Computed values

- ordered ZnTe₀.₅S₀.₅ in P4̄m2, No. 115: Stillinger-Weber (force field) mixing energy relative to ZnS and ZnTe in the F4̄3m structure 46.34 meV/atom
- Zn4Te3S in P-43m: optB88-vdW mixing energy relative to ZnS and ZnTe in the F4̄3m structure 46.75 meV/atom
- ordered ZnTe₀.₂₅S₀.₇₅ in P4̄3m, No. 215: PBEsol+U (remark: doubtful: it includes the strain energy of another functional's geometry) mixing energy relative to ZnS and ZnTe in the F4̄3m structure 51.53 meV/atom